r2SCAN gives Rh2Hf3Lu (Fmm2) a volume of 20.1 Å³ per atom.